Computed values

We ran PBEsol ΔSCF on r²SCAN+rVV10 geometries on a surface O atom (bonded to H and 2 Hf; donating an H bond to O; 0.3 Å below the adsorbate-free surface's top heavy atom) beside the adsorbed product of the step O-H* + (O)2HfCl2* → (O)3HfCl* + HCl (earlier: HfCl4 binds at O-H and loses Cl as HCl, then the grafted group loses Cl as HCl to another O-H) on hydroxylated (001) face of monoclinic-phase HfO2 bearing 7.6 bridging OH groups per square nanometer (coverage 0.95 per nm²) (remark: its lab check passed, but had no case like this; the product may have lower forms) and found that its BE(O 1s) relative to E_vac of the surface prior to adsorption (single-line experimental calibration) is 536.23 eV and its XPS chemical shift of O 1s from the substrate component is 0.83 eV.